Computed values

At the r2SCAN level, ZnNiCa2 (space group Amm2, #38) shows a volume-specific absorption cross-section σ_abs/V of a small sphere in H₂O (400–700 nm) of 24 μm²/μm³ and a volume-specific absorption cross-section σ_abs/V of a small sphere in H₂O (700–1350 nm) of 6.7 μm²/μm³.
At the r2SCAN level, Zr3Al3C (space group Fd-3m) shows a volume-specific absorption cross-section σ_abs/V of a small sphere in H₂O (400–700 nm) of 11 μm²/μm³ and a volume-specific absorption cross-section σ_abs/V of a small sphere in H₂O (700–1350 nm) of 6.5 μm²/μm³.
At the r2SCAN level, BiCeSr2O6 (space group P21/c, #14) shows a volume-specific absorption cross-section σ_abs/V of a small sphere in H₂O (400–700 nm) of 10 μm²/μm³ and a volume-specific absorption cross-section σ_abs/V of a small sphere in H₂O (700–1350 nm) of 2.0 μm²/μm³.
According to r2SCAN+rVV10, InZnBa4 (space group P4/mmm, #123) has a volume-specific absorption cross-section σ_abs/V of a small sphere in H₂O (400–700 nm) of 37 μm²/μm³ and a volume-specific absorption cross-section σ_abs/V of a small sphere in H₂O (700–1350 nm) of 8.3 μm²/μm³.
According to r2SCAN, Al9Zn2Sr3 (space group Immm, #71) has a volume-specific absorption cross-section σ_abs/V of a small sphere in H₂O (400–700 nm) of 11 μm²/μm³ and a volume-specific absorption cross-section σ_abs/V of a small sphere in H₂O (700–1350 nm) of 4.7 μm²/μm³.
At the r2SCAN+rVV10 level, Y6Si2TeSe3 (space group C2/m, #12) shows a volume-specific absorption cross-section σ_abs/V of a small sphere in H₂O (400–700 nm) of 17 μm²/μm³ and a volume-specific absorption cross-section σ_abs/V of a small sphere in H₂O (700–1350 nm) of 11 μm²/μm³.
According to r2SCAN+rVV10, La4PSe3 (space group Cmmm, #65) has a volume-specific absorption cross-section σ_abs/V of a small sphere in H₂O (400–700 nm) of 14 μm²/μm³ and a volume-specific absorption cross-section σ_abs/V of a small sphere in H₂O (700–1350 nm) of 29 μm²/μm³.
At the r2SCAN+rVV10 level, Y2N (space group P-3m1, #164) shows a volume-specific absorption cross-section σ_abs/V of a small sphere in H₂O (400–700 nm) of 23 μm²/μm³ and a volume-specific absorption cross-section σ_abs/V of a small sphere in H₂O (700–1350 nm) of 11 μm²/μm³.
At the r2SCAN level, Sc2PdZn3 (space group Fmmm) shows a volume-specific absorption cross-section σ_abs/V of a small sphere in H₂O (400–700 nm) of 24 μm²/μm³ and a volume-specific absorption cross-section σ_abs/V of a small sphere in H₂O (700–1350 nm) of 5.1 μm²/μm³.
According to r2SCAN, Ni2MgCa2 (space group C2/c, #15) has a volume-specific absorption cross-section σ_abs/V of a small sphere in H₂O (400–700 nm) of 22 μm²/μm³ and a volume-specific absorption cross-section σ_abs/V of a small sphere in H₂O (700–1350 nm) of 5.6 μm²/μm³.
According to r2SCAN, NbTi3N (space group Pm-3m, #221) has a volume-specific absorption cross-section σ_abs/V of a small sphere in H₂O (400–700 nm) of 12 μm²/μm³ and a volume-specific absorption cross-section σ_abs/V of a small sphere in H₂O (700–1350 nm) of 4.1 μm²/μm³.
At the r2SCAN level, MgRh4Zn2Ga (space group P4/mmm) shows a volume-specific absorption cross-section σ_abs/V of a small sphere in H₂O (400–700 nm) of 19 μm²/μm³ and a volume-specific absorption cross-section σ_abs/V of a small sphere in H₂O (700–1350 nm) of 7.8 μm²/μm³.